{"compound": "VNbTaN3", "space_group": "R3, No. 146", "system": "point defect Hf(Ta), 1 of 4 replaced", "method": "DFT (PBE)", "remark": "doubtful", "DOS within ~0.4 eV of E_F [states/eV per atom]": 0.235}
{"compound": "ordered Hf0.5Ti0.5Si2", "space_group": "F222, No. 22", "system": "point defect W(Hf), 1 of 6 replaced", "method": "DFT (PBE)", "a-axis lattice constant [angstrom]": 4.901, "length of lattice vector b [angstrom]": 8.423, "c lattice constant [angstrom]": 8.715, "doped-site bond distance d_avg, averaged over the 10 nearest neighbours [angstrom]": 2.697, "relative change in volume per atom [%]": -1.690}
{"compound": "W5Ti", "space_group": "Cmmm, No. 65", "system": "(010) surface plane, 20.2 Å thick film", "method": "DFT (PBE)", "γ_surf [J/m2]": 3.2}
{"compound": "MgCdI4", "space_group": "C2/m", "system": "sheet, 2 layers", "method": "r2SCAN+D4", "ionization potential [eV]": 6.6}
{"compound": "MgNi4S6", "space_group": "R-3", "system": "(0001) surface, 16.0 Å film", "method": "DFT (PBEsol)", "γ_surf [J/m2]": 1.0}
{"compound": "Mo2WNb2", "space_group": "Fmm2, No. 42", "system": "(010) surface plane, 4.6 Å thick film", "method": "DFT (PBE)", "work function Φ [eV]": 4.5}
{"compound": "PdCoFe2", "space_group": "P4/mmm, No. 123", "system": "(110) surface plane, 7.8 Å thick film", "method": "WC", "remark": "doubtful: it includes the strain energy of another functional's geometry", "γ_surf [J/m2]": 2.3}
{"compound": "Si3CGe2", "space_group": "Imm2", "system": "(100) surface, 9.0 Å film", "method": "DFT (PBE)", "remark": "doubtful: it includes the strain energy of another functional's geometry", "γ_surf [J/m2]": 0.9}
{"compound": "In2Te5", "space_group": "Cmc21", "system": "sheet, 2 layers", "method": "PET-MAD-S 1.6+D3(BJ) (machine-learned potential)", "energy of cleavage [J/m2]": 0.3}
{"compound": "scheelite-type PWO", "system": "(001) surface plane, 9.0 Å thick film", "method": "SevenNet-0 (machine-learned potential)", "γ_surf [J/m2]": 0.2}
{"compound": "MoGe2 (molybdenum digermanide)", "system": "(001)-cut slab, roughly 8 Å in thickness, outermost Ge sites occupied by As", "method": "LDA+SOC", "remark": "doubtful", "DOS within ~0.2 eV of E_F [states/eV per atom]": 0.704}
{"compound": "FeB-type titanium monosilicide", "space_group": "Pnma, No. 62", "method": "SCAN", "DOS within ~0.4 eV of E_F [states/eV per atom]": 0.358}
{"compound": "ZrO2 (zirconium dioxide)", "space_group": "Ccce, No. 68", "system": "ε_biaxial = +1.5%, strain plane (110)", "method": "DFT (PBE)", "a-axis lattice constant [angstrom]": 5.089, "length of lattice vector b [angstrom]": 5.200, "c lattice constant [angstrom]": 5.359}
{"compound": "NiRu", "space_group": "R-3m, No. 166", "system": "(10-10) surface plane, 4.5 Å thick film", "method": "r2SCAN meta-GGA", "remark": "doubtful: it includes the strain energy of another functional's geometry", "γ_surf [J/m2]": 2.7}
{"compound": "WSSe", "system": "point defect V(Se)[0] in a sheet, 36 atoms/cell", "method": "DFT (PBEsol)", "remark": "doubtful", "CBM depth below vacuum [eV]": 3.9}
{"compound": "RhCo4Ni2", "space_group": "R3m", "system": "(11-20) surface, 5.1 Å film", "method": "DFT (PBE)", "work function Φ [eV]": 4.4}
{"compound": "NiCo2Si6", "space_group": "I4/mmm, No. 139", "system": "(100) surface plane, 3.8 Å thick film", "method": "DFT (PBE)", "DOS within ~0.2 eV of E_F [states/eV per atom]": 0.486}
{"compound": "CsCl-type FeCo", "system": "(110) surface plane, 8.0 Å thick film", "method": "r2SCAN meta-GGA", "DOS within ~0.2 eV of E_F [states/eV per atom]": 0.475, "near-E_F spin polarization [%]": -36.61, "maximum local spin moment [Bohr magnetons]": 3.092}
{"compound": "BiInCuZr", "space_group": "P4/nmm, No. 129", "system": "(100) surface plane, 4.2 Å thick film", "method": "WC", "remark": "doubtful: it includes the strain energy of another functional's geometry", "γ_surf [J/m2]": 0.8}
{"compound": "ZnRu2Ge", "space_group": "P4/mmm, No. 123", "system": "(110) surface plane, 4.2 Å thick film", "method": "vdW-DF-cx", "work function Φ [eV]": 4.8}
{"compound": "double perovskite ReBa2LiO6", "space_group": "Fm-3m, No. 225", "system": "(110) surface plane, 11.4 Å thick film", "method": "HSE06@PBE", "theoretical bandgap energy [eV]": 3.3}
{"compound": "gamma-gallium(II) selenide", "system": "nanosheet, 3 layers thick", "method": "PBE+D3", "CBM depth below vacuum [eV]": 3.9, "measured": "GaSe (phase not stated): electron affinity 3.35 eV"}
{"compound": "TiN (titanium mononitride)", "space_group": "I4/mmm, No. 139", "system": "point defect V(N)[0], 32-atom simulation cell, +3% equibiaxial strain parallel to (001)", "method": "DFT-LDA", "DOS within ~0.4 eV of E_F [states/eV per atom]": 0.448}
{"compound": "Ta2AlLuO8", "space_group": "Immm, No. 71", "method": "mBJ", "average electron effective mass [mₑ]": 1.22}
{"compound": "AgNaO", "space_group": "F-43m, No. 216", "system": "(110) surface plane, 9.9 Å thick film", "method": "RPBE", "theoretical bandgap energy [eV]": 0.0}
{"compound": "B2 RuTi", "system": "(110) surface plane, 4.4 Å thick film", "method": "DFT (PBE)", "work function Φ [eV]": 4.4}
{"compound": "ordered Ga0.5Al0.5Se0.5S0.5", "space_group": "P3m1, No. 156", "system": "point defect Ge(Ga) (next to 1 Ga and 3 S), 1 of 8 replaced", "method": "r2SCAN+D3(BJ)", "remark": "doubtful: the moment doesn't fit the electron count, so bands are partly filled on this k-mesh", "cell spin magnetic moment [Bohr magnetons]": 0.556, "maximum local spin moment [Bohr magnetons]": 0.108}
{"compound": "BiSbSTe2", "space_group": "R3m, No. 160", "system": "nanosheet, 3 layers thick", "method": "HSE06 hybrid DFT", "remark": "doubtful", "CBM depth below vacuum [eV]": 4.0}
{"compound": "ordered Li2CdSi0.5Ge0.5O4", "space_group": "Pm, No. 6", "method": "DFT (PBEsol)", "average electron effective mass [mₑ]": 0.38}
{"compound": "In2Bi2As3Br3", "space_group": "Cm, No. 8", "system": "nanosheet, 1 ML", "method": "PBE+D3(BJ)", "energy of cleavage [J/m2]": 0.4}
{"compound": "α-cristobalite silicon dioxide", "space_group": "P41212, No. 92", "method": "DFT (PBEsol)", "a-axis lattice constant [angstrom]": 5.026, "c lattice constant [angstrom]": 7.004, "density ρ [g/cm³]": 2.255, "average nearest-neighbour interatomic distance [angstrom]": 1.620, "minimum interatomic distance [angstrom]": 1.620, "measured": "a = 4.971, c = 6.918 Å (tetragonal), density 2.26 g/cm³ (cristobalite, X-ray density, phase in fly ash sintered at 1200 C, X-ray diffraction)"}
{"compound": "YNbO4 (yttrium niobate)", "space_group": "P21, No. 4", "method": "DFT (PBEsol)", "ΔH_f [eV/atom]": -3.2}